(100)-oriented Sr$_2$PdIrO$_6$ surface [C2/m], top layer Sr, then O by r2SCAN meta-GGA (remark: The ionisation energy lies outside the usual range, so it may be wrong) → moment within spheres of topmost atoms (O) 0.28 μB, moment within spheres of topmost atoms (Ir) 1.01 μB
(100)-oriented C15 YFe$_2$ surface [Fd$\bar{3}$m], top layer a half layer of Y, then 2 Fe by r2SCAN meta-GGA → moment within spheres of topmost atoms (Y) 0.48 μB, moment within spheres of topmost atoms (Fe) 2.77 μB
(110)-oriented L12 NiPt$_3$ surface, top layer a half layer of NiPt, then 2 Pt by r2SCAN meta-GGA → moment within spheres of topmost atoms (Ni) 1.13 μB
(10$\bar{1}$0)-oriented hexagonal MnNiGe surface [P6$_3$/mmc], top layer NiGe, then 2 Mn by r2SCAN meta-GGA → moment within spheres of topmost atoms (Mn) 3.84 μB
(110)-oriented Heusler Co$_2$TaAl surface, top layer Co$_2$TaAl, then Co$_2$TaAl by r2SCAN meta-GGA → moment within spheres of topmost atoms (Co) 0.90 μB
(10$\bar{1}$1)-oriented HfMn$_6$Sn$_6$ surface [P6/mmm], top layer 2 Sn, then 3 Mn by r2SCAN meta-GGA → moment within spheres of topmost atoms (Mn) 3.96 μB
tetragonal CeRu2P2(101) surface [I4/mmm], P-terminated, with Ru beneath by r2SCAN meta-GGA → moment within spheres of topmost atoms (Ce) 0.88 μB
(110)-oriented MnF$_5$ surface [Pnma], top layer 2 F, then 3 F by r2SCAN+rVV10 (remark: The electron affinity lies outside the usual range, so it may be wrong) → moment within spheres of topmost atoms (Mn) 1.66 μB
(10$\bar{1}$0)-oriented Y$_3$CoAlS$_7$ surface [P6$_3$], top layer a half layer of Co, then S, S, S, Y, Y, S, AlS, Y, S, S, S, S, Y, AlS, S, Y, Y, S, S, S and 2 Co by r2SCAN meta-GGA → moment within spheres of topmost atoms (Co) 2.15 μB
BaLa2MnS5 [I4/mcm], (101) surface, ending in half a plane of S over S and La by r2SCAN meta-GGA → moment within spheres of topmost atoms (Mn) 4.00 μB
BaMnF4 [Cmc21], (100) surface, ending in half a plane of BaMnF4 over BaMnF4 by r2SCAN+U → moment within spheres of topmost atoms (Mn) 4.12 μB
(110)-oriented Ba$_2$SmReO$_6$ surface [Fm$\bar{3}$m], top layer 2 O, then Ba$_2$SmReO$_2$ by r2SCAN meta-GGA (remark: 4f moments left out) → moment within spheres of topmost atoms (Re) 0.37 μB
(100)-oriented Sr$_2$NiTeO$_6$ surface [Fm$\bar{3}$m], top layer a half layer of Sr$_2$O$_2$, then NiTeO$_4$, Sr$_2$O$_2$ and NiTeO$_4$ by r2SCAN+U → moment within spheres of topmost atoms (Ni) 1.64 μB
(100)-oriented FePt$_2$Zn surface [P4/mmm], top layer a half layer of FeZn, then 2 Pt by r2SCAN meta-GGA → moment within spheres of topmost atoms (Fe) 3.32 μB
(10$\bar{1}$2)-oriented MnSnVF$_6$ surface [P$\bar{3}$1c], top layer 2 F, then 2 F and MnV by r2SCAN+U → moment within spheres of topmost atoms (V) 2.22 μB, moment within spheres of topmost atoms (Mn) 4.11 μB
(110)-oriented Co$_2$HfGa surface [Fm$\bar{3}$m], top layer Co$_2$HfGa, then Co$_2$HfGa by r2SCAN meta-GGA → moment within spheres of topmost atoms (Co) 1.45 μB